Calculations on Ca4Ta2O9 (space group P21/c) with r2SCAN meta-GGA yield an energy separation ΔE to the next valence band of 0.00 eV.

With r2SCAN+rVV10, we obtain for RbPbScBr₆ (space group P3̄1c) an atomic volume of 36.9 Å^3/atom.